Calculated properties

We ran PBEsol on PbLa2CaO6 (R-3) and found that its direction-averaged hole mass m_h (harmonic mean) is 1.261 m_0, its G_H is 46.06 GPa, its Young's modulus (Voigt–Reuss–Hill average) is 117.2 GPa, its C11 is 192.5 GPa and its C12 is 87.45 GPa.